DFT results

Calculations on O-for-N substitution in the TiN(001)/a-HfO₂/TiN(001) stack (at interface 1 in the electrode's terminating plane, bound to 5 Ti, defect density 8.6×10¹³ per cm²) with LAK (remark: one site in one model; only its sign was checked against measurements) yield a shift of the electron barrier (positive if the effective work function rises) of -0.04 eV.